DFT results

formula & symmetry & method & atomic volume [A^3/atom] \\
\hline
NbMo3O11 & Cm & r2SCAN+rVV10 & 13.8 \\